First-principles data

N5 Ta4 (I4/m), substitutional ruthenium on the tantalum site; r2SCAN; QTAIM atomic charge q(Ru) 0.98 e; local magnetic moment on Ru 0 Bohr magnetons; relaxation volume -0.6 Å³; shortest ruthenium-nitrogen distance 2.16 Å
Ru(0001) fully covered with fcc-site H, surface Ru atom (bonded to 2 H and 9 Ru, and to S of the adsorbate; 0.1 Å above the adsorbate-free surface's top heavy atom; one of 2 alike) beside intact adsorbed SO2, θ = 0.99 nm⁻²; r2SCAN on r2SCAN+rVV10 geometries (remark: a bond of the surface opens); Bader effective charge of ruthenium in the ground state 0.16 e; Q_Bader of Ru (final state, incl. core-hole charge) -0.16 e; difference between the highest and lowest initial-state Ru 3d5/2 shifts of like atoms 0.05 eV